Simulation summary

Task: estimate the HSE06 result for Cu2SiTe3 (Imm2).
Answer: bandgap calculated with spin–orbit coupling (SOC) 0.00 eV

Task: estimate the HSE06 result for ordered LaSb₀.₅As₀.₂₅P₀.₂₅ (P2/m).
Answer: bandgap calculated with spin–orbit coupling (SOC) 0.00 eV

Task: estimate the HSE06 result for YSr₂Te₃ (C2/m).
Answer: bandgap calculated with spin–orbit coupling (SOC) 0.00 eV

Q: What does r²SCAN give for PtPdZrSc (F4̄3m)?
A: The bandgap calculated with spin–orbit coupling (SOC) is 0.00 eV.

Q: What does r²SCAN give for ordered Hf₀.₇₅Ti₀.₂₅Pt (Pm)?
A: The bandgap calculated with spin–orbit coupling (SOC) is 0.00 eV.

Q: What does r²SCAN give for SnGa₅Zn (P4/mmm)?
A: The bandgap calculated with spin–orbit coupling (SOC) is 0.00 eV.

Task: estimate the r²SCAN result for Ru₆WV₅ (P2/m).
Answer: bandgap calculated with spin–orbit coupling (SOC) 0.00 eV

Task: estimate the r²SCAN result for PtIrHfMg (I4̄m2).
Answer: bandgap calculated with spin–orbit coupling (SOC) 0.00 eV

Task: estimate the r²SCAN result for Fe₂WV₃ (Cmmm).
Answer: bandgap calculated with spin–orbit coupling (SOC) 0.00 eV

Task: estimate the r²SCAN result for Au₂Pd₅Y (Pbam).
Answer: bandgap calculated with spin–orbit coupling (SOC) 0.00 eV

Q: What does r²SCAN give for Sn₂RhSr (Cmcm)?
A: The bandgap calculated with spin–orbit coupling (SOC) is 0.00 eV.

Task: estimate the r²SCAN result for PtCuAu2 (R3m).
Answer: bandgap calculated with spin–orbit coupling (SOC) 0.00 eV